First-principles data

Calculations on MgYAu2Ga2 [P-3m1] with PET-OMat-S (machine-learned potential) yield an arithmetic mean of the Voigt and Reuss shear moduli of 30.15 GPa, an E_Hill of 80.44 GPa, a single-crystal elastic constant C11 of 154.3 GPa, a single-crystal elastic constant C12 of 81.31 GPa, a single-crystal elastic constant C13 of 54.63 GPa and a single-crystal elastic constant C33 of 85.81 GPa.
With PBEsol, we obtain for SnSi2Ge2O9 [C2] a bulk modulus B of 107 GPa.
Calculations on Pt2IrZn [Cmmm] with HSE06 yield a S-wave velocity of the polycrystalline material of 2.513 km s⁻¹ and a Debye temperature from elastic constants of 343.6 K.
Calculations on ZrZnAl2 [P4/mmm] (on the lattice of ZrAuAl2) with SCAN (remark: doubtful) yield a ⟨v_F⟩ of 8.198 10⁵ m/s.